Calculated properties

| formula | case | theory | remark | log10 of the rate constant of the reaction from the adsorbed state in s⁻¹ (250 °C) |
|---|---|---|---|---|
| amorphous HfO2 with 6.7 OH per nm² | reaction [C2H2N3]* + HfCp(NMe2)3 → NMe2* + [C2H2N3]Hf(C5H5)(NMe2)2* (HfCp(NMe2)3 = (cyclopentadienyl)tris(dimethylamido)hafnium) at a full inhibitor layer of 1,2,4-triazole (bound by triazole + OH* → C2H2N3* + H2O; 4.2 per nm²), less one molecule per cell,, 1.19 nm² cell, gas at 10 Pa | transition-state theory on optB88-vdW//r²SCAN+rVV10 | not checked against measurements; an unconfirmed saddle; one patch of a glass that a learned potential made; with estimated vibrations | -5.4 |
| methyl-functionalized amorphous SiO2 (model of SiOCH) with 2.8 Si-CH3/nm² and 1.4 OH/nm² | reaction O-[C3H9Si]* + Si(OH)(OtBu)3 → O-Si(OtBu)3* + [C3H9Si]OH (Si(OH)(OtBu)3 = tris(tert-butoxy)(hydroxy)silane) at a full inhibitor layer of (dimethylamino)trimethylsilane (bound by SiMe3(NMe2) + H* → SiC3H9* + C2H7N; 0.7 per nm²), 10 Pa gas pressure, 1.45 nm² cell | transition-state theory on HSE06-D3(BJ)//r²SCAN+rVV10 | not checked against measurements; a higher saddle may lie on the way; from a constrained structure, not a true saddle; one patch of a glass that a learned potential made; the slab may have a lower form; with estimated vibrations | -20.6 |